SrZnIn2Sn (space group I4mm) / LDA / density of electronic states g(E) within roughly 0.4 eV on either side of the Fermi level: 0.318 states/eV per atom
W8CoNi (space group P4/n), periodic 2/2 multilayer / PBEsol / density of electronic states g(E) within roughly 0.4 eV on either side of the Fermi level: 0.941 states/eV per atom / electron spin polarization in an energy window around EF: -6.01 % / maximum local spin moment: 1.225 μ_B
ScCoC2 (space group Amm2) / WC / density of electronic states g(E) within roughly 0.4 eV on either side of the Fermi level: 0.432 states/eV per atom
Mo4IrRhCo2 (space group P4/nmm), 2 + 2 superlattice / r2SCAN+rVV10 / density of electronic states g(E) within roughly 0.4 eV on either side of the Fermi level: 0.634 states/eV per atom
AgBi (space group Pmma) / WC / density of electronic states g(E) within roughly 0.4 eV on either side of the Fermi level: 0.420 states/eV per atom
Zr2Ge (space group I4/mcm) / SCAN / density of electronic states g(E) within roughly 0.4 eV on either side of the Fermi level: 0.537 states/eV per atom
Rh2AlGa (space group Fm-3m), periodic 1/1 multilayer / M11-L / density of electronic states g(E) within roughly 0.4 eV on either side of the Fermi level: 0.487 states/eV per atom
Ba2MgZnN (space group P4/mmm) / HSE06 / density of electronic states g(E) within roughly 0.4 eV on either side of the Fermi level: 0.569 states/eV per atom
Zr2TaBi (space group P4/mmm) / SCAN / density of electronic states g(E) within roughly 0.4 eV on either side of the Fermi level: 0.676 states/eV per atom
Pt6AlGa (space group Fm-3m), periodic 1/1 multilayer / optPBE-vdW / density of electronic states g(E) within roughly 0.4 eV on either side of the Fermi level: 0.603 states/eV per atom
Sc2MnFeCoAl (space group P2/m), periodic 2/2 multilayer / PBEsol / density of electronic states g(E) within roughly 0.4 eV on either side of the Fermi level: 0.955 states/eV per atom / electron spin polarization in an energy window around EF: -6.79 % / maximum local spin moment: 1.611 μ_B
LiSmTe2 (space group R-3m) / r2SCAN+SOC / density of electronic states g(E) within roughly 0.4 eV on either side of the Fermi level: 0.966 states/eV per atom / maximum local spin moment: 5.149 μ_B / highest atom-resolved orbital moment mL in absolute value: 1.088 μ_B